Simulation summary

[RPBE//r²SCAN+rVV10] clean Si(001)-2×1 with −3.0% in-plane biaxial strain, reaction Al (second layer) + Si (top layer) → Al (top layer) + Si (second layer) (direct exchange between the top two layers; the two bonded atoms swap places directly, with no adatom or vacancy to help), 2.22 nm² cell (remark: not checked against measurements; the reference surface relaxed to a lower form): reaction energy = -0.37 eV, reaction energy (to the product, at the best site found) = -0.45 eV
[r²SCAN+rVV10] ZrCl4 adsorbed on β-Si3N4(0001) with 6.0 OH and 6.0 NH per nm², coverage 0.67 per nm², intact (remark: not checked against measurements; the surface is metastable, as it has a lower form; a bond of the surface opens): adsorption energy (negative if bound) = -1.41 eV
[r²SCAN+rVV10 with HSE06 band edges] wurtzite CdSe, point defect H(i): highest stable charge = 1 e
[r2SCAN meta-GGA] 4H-SiC, point defect C(i), 4H polytype, charge -1, Cs symmetry, local vibrational mode: the highest of 4, mainly a stretch of C-C: harmonic wavenumber = 1312 cm-1, harmonic wavenumber (¹³C in place of ¹²C at the defect's C) = 1291 cm-1, harmonic wavenumber (¹³C in place of ¹²C at a C 1.43 Å from the defect's C) = 1285 cm-1